DFT results

Formula	Symmetry	Method	Colour parameter L*	CIELAB a*	b* (CIELAB color)	Chroma (C*_ab)
Ti2V2W3	R-3m	r2SCAN	77	2	2	3
ZrTaB2	Amm2	r2SCAN	74	1	6	6
Ru2ZrAl	P4/mmm	r2SCAN	72	-3	-3	4
Hf2TiRh3	Immm	r2SCAN	77	0.00	2	2
V6SiC4	Cmcm	r2SCAN	76	1	3	4
ScHfSi2	Amm2	r2SCAN	73	2	-3	4
Sr3Cu2Si2	C2/m	r2SCAN	76	-4	4	6
La2Rh4AuAs3	P-4m2	r2SCAN	75	1	0.00	1
La3Sn	Pm-3m	r2SCAN	81	1	6	6
Mg4Zn3In	P4/mmm	r2SCAN	89	6	-5	8
YMgIn	P63/mmc	r2SCAN	81	2	-3	3
Ni3AuZn2	P4/mmm	r2SCAN	80	1	10	10
Sc2ReSi2	P4/mbm	r2SCAN	74	3	-4	5
Pd4PtAu	P4/mmm	r2SCAN	87	1	4	4
La2Ir3AuSb4	P-4m2	r2SCAN	71	-1	-1	2
BaCuSn4	Cmcm	r2SCAN	86	1	2	2